formula; system; theory; shortest Cu-N distance from the solute [Å]; shortest Cu-Ti distance from the solute [Å]; Bader charge of the Cu solute [e]; Voronoi volume of the Cu solute [Å³]
interstitial Cu at the Σ13 (510)[001] symmetric tilt grain boundary in rock-salt TiN; most stable solute configuration, Γ = 1/0.91 atoms/nm²; r²SCAN; 1.98; 2.63; -0.29; 20.3